Calculated properties

compound & symmetry & system & functional & remark & result & observed \\
\hline
Au4 Ga3 La1 & P4/mmm, #123 & cadmium replacing gallium (5-fold site), 1 of 12 replaced & r2SCAN meta-GGA & - & density of states N(E) averaged over approximately EF ± 0.4 eV 0.414 states/eV per atom & - \\
Mo7 Pt3 W2 & Pm, #6 & neutral molybdenum vacancy (site 3 of 4), calculated in a cell of 24 atoms & DFT (PBEsol) & - & mean radial displacement of the defect's first coordination shell (positive outward) -0.027 Å; maximum displacement of a host atom from its unrelaxed position 0.117 Å & - \\
Hf3NbCN2 & I4mm & (100) surface, 9.0 Å film & r2SCAN meta-GGA & - & density of states N(E) averaged over approximately EF ± 0.2 eV 0.484 states/eV per atom & - \\
Ge11 Si1 & R3, #146 & - & SG4 & - & theoretical ε(lowest unoccupied) − ε(highest occupied) 0.000 eV & - \\
Cr1 In1 S3 & Cmc21, #36 & two-dimensional crystal, 2-layer-thick film & HSE06 hybrid DFT & - & conduction band minimum below the vacuum level 4.75 eV & - \\
Ca2NbN3 & C2/c & (001) surface, 10.5 Å film & HSE06 hybrid DFT & - & ionisation energy 4.11 eV & - \\
La4 Lu1 O9 Sc1 & Cm, #8 & - & HSE06 hybrid DFT & - & theoretical maximum gap around the Fermi energy 5.200 eV; theoretical ε(lowest unoccupied) − ε(highest occupied) 5.200 eV & - \\
Ca1 O6 Ru2 Sr1 & Amm2, #38 & phosphorus replacing oxygen (site 2 of 4), 1 of 18 replaced & r2SCAN+rVV10 & doubtful: it includes the strain energy of another functional's geometry & substitution energy E_sub 5.24 eV & - \\
As1 O1 Y1 Zn1(11-20) slab & R-3m, #166 & 9.8 Å thick & HSE06 hybrid DFT & - & surface energy per unit area 0.79 J/m^2 & - \\
Fe3 O12 Sc4 V1 & P-1, #2 & - & DFT (PBEsol) & doubtful & excess enthalpy over a mechanical mixture of Pnma ScVO3 and Pnma ScFeO3 -7.506 meV atom⁻¹ & - \\
Pt3 Te2(10-11) slab & R32, #155 & 14.1 Å thick & SCAN+rVV10 & - & theoretical electronic band gap 0.00 eV & - \\
Mo1 Sn1 W1 & I4/mmm, #139 & neutral tungsten vacancy, calculated in a cell of 30 atoms & r2SCAN meta-GGA & - & mean radial displacement of the defect's first coordination shell (positive outward) -0.036 Å; maximum displacement of a host atom from its unrelaxed position 0.076 Å & - \\
Cr2 Rh1 & Fd-3m, #227 & nickel replacing chromium, 1 of 16 replaced & HSE12s & - & density of states N(E) averaged over approximately EF ± 0.4 eV 0.452 states/eV per atom & - \\
Al3 In1 N8 Sc4 & R3m, #160 & magnesium replacing scandium (site 2 of 4), 25% Mg doping & HSE06 hybrid DFT & - & theoretical maximum gap around the Fermi energy 2.052 eV; theoretical ε(lowest unoccupied) − ε(highest occupied) 0.000 eV & - \\
Bi1 Ir1 Sc1 & F-43m, #216 & - & HSE06 hybrid DFT & - & density of states N(E) averaged over approximately EF ± 0.2 eV 0.648 states/eV per atom; mean magnitude of the group velocity on the Fermi surface 5.225 10⁵ m/s & - \\
Hf2Ni3Cu4 & C2/m & (001) surface, 18.1 Å film & r2SCAN meta-GGA & - & average nearest-neighbour interatomic distance 2.485 Å; film thickness measured between the outermost atomic centers 16.24 Å; shortest nearest-neighbor distance 2.356 Å & - \\
ordered Ta7W0.5Mo0.5 & P4/mmm, #123 & neutral interstitial oxygen, calculated in a cell of 32 atoms & HSE06 hybrid DFT & - & density of states N(E) averaged over approximately EF ± 0.4 eV 0.876 states/eV per atom & - \\
Al1 O6 Sc1 Zn3 & R3m, #160 & neutral oxygen vacancy (site 2 of 6), calculated in a cell of 33 atoms & HSE06 hybrid DFT & - & theoretical maximum gap around the Fermi energy 3.701 eV; theoretical ε(lowest unoccupied) − ε(highest occupied) 3.701 eV & - \\
Al1 Ir1 Mg1 Rh1(110) slab & F-43m, #216 & 4.3 Å thick & PBEsol+DMFT & - & largest persistent d-electron local moment in the paramagnet 0.132 Bohr magnetons; max. instantaneous d moment 1.085 Bohr magnetons; m*/m_band 1.101 & - \\
Mo5 Ta3(100) slab & I4/mmm, #139 & 6.7 Å thick & r2SCAN meta-GGA & - & density of states N(E) averaged over approximately EF ± 0.2 eV 1.038 states/eV per atom & - \\
O8 Si1 Ti1 Zr2 & Cmm2, #35 & niobium replacing zirconium (site 1 of 2), 1 of 8 replaced & HSE06 hybrid DFT & - & cell parameter a 6.472 Å; unit-cell edge length b 6.549 Å; lattice parameter c 6.074 Å; average bond length at the dopant site (6 nearest neighbors) 1.999 Å; volume change per atom -0.574 % & - \\
lanthanum aluminate (LaAlO3) & Imma, #74 & - & HSE06+BSE & - & BSE refractive index at 589 nm 2.145 & LaAlO3 (R-3c): refractive index = 2 (single crystal, at 611 nm) \\
Cd1 Cl1 O2 Sb1(010) slab & P21/m, #11 & 12.0 Å thick & DFT (PBEsol) & - & surface energy per unit area 0.48 J/m^2 & - \\
NbMoCo8Al2 & P3m1 & - & r2SCAN meta-GGA & - & cell parameter a 4.732 Å; lattice parameter c 7.636 Å & - \\
K3VO8 & I-42m & W substituting for V, 1 in 4 & r2SCAN meta-GGA & - & total spin moment ms of the cell 1 Bohr magnetons; maximum atom-resolved spin moment 0.495 Bohr magnetons & - \\
Ba1 La2 O8 Sr1 V2 & Amm2, #38 & - & HSE06 hybrid DFT & doubtful: it includes the strain energy of another functional's geometry & excess enthalpy over a mechanical mixture of Cmcm SrLaVO4 and Cmcm BaLaVO4 3.365 meV atom⁻¹ & - \\
ordered CdSe0.75Te0.25 & Pc, #7 & bismuth replacing tellurium, 1 of 4 replaced & r2SCAN+rVV10 & - & total spin moment ms of the cell 1 Bohr magnetons; maximum atom-resolved spin moment 0.295 Bohr magnetons & - \\
Ga1 La2 Y2 Zn3 & R3m, #160 & - & rVV10 & doubtful: it includes the strain energy of another functional's geometry & enthalpy of formation -0.40 eV/atom & - \\
La2 Ni1 Zn3 & Pmm2, #25 & gallium replacing zinc (next to 1 Ni and 2 Zn), 1 of 12 replaced & PET-OMAD-S (machine-learned potential) & doubtful: it relaxed to a cell whose proportions differ from the given one's by over 8% & substitution energy E_sub -0.62 eV & - \\
Mg1 Rh2 Si1(001) slab & Cmcm, #63 & 10.5 Å thick & PET-OMat-S (machine-learned potential) & - & surface energy per unit area 1.76 J/m^2 & - \\
SnGeSi4 & P3m1 & neutral Ge vacancy (next to 1 Ge and 3 Si), 36-atom cell & DFT (PBEsol) & - & density of states N(E) averaged over approximately EF ± 0.4 eV 0.178 states/eV per atom & - \\
Ca1 Ge2 Ir1 Mn1(100) slab & I-4m2, #119 & 4.0 Å thick & rVV10 & - & theoretical electronic band gap 0.00 eV & - \\